Calculated properties

crystal & space group & system & functional & V/N [A^3/atom] \\
\hline
Rb$_{2}$KNF$_{6}$ & #225 & - & DFT (PBEsol) & 15.8 \\
Ti$_{3}$Pd$_{2}$PtGe$_{2}$Si & #38 & uniaxial strain ∥ [001]: +1% & DFT (r2SCAN) & 15.3 \\
W$_{3}$NP & #140 & - & MACE-MPA-0 (machine-learned potential) & 13.5 \\
Pd$_{2}$Pt$_{6}$In & #44 & - & DFT (PBEsol) & 15.3 \\